1. SmInN2 in R-3m: r2SCAN+rVV10 crystal density 8.55 g/cm3, energy relative to competing phases 81 meV atom⁻¹
2. fluorite-type NbH2 in Fm-3m, spin-orbit: if heavy: r2SCAN with the coupling to phonons electronic heat capacity coefficient calculated with r2SCAN, after any correction for spin-orbit interaction 3.12 mJ/(mol K²)
3. LaCa₃Sb₃ in P2₁3, No. 198: HSEsol mean atomic volume 30 A^3/atom
4. kotulskite (PdTe) in P63/mmc: DFT-r2SCAN formation enthalpy -0.4 eV per atom [experiment: formation enthalpy -37.7 kJ/mol (kotulskite, 298.15 K)]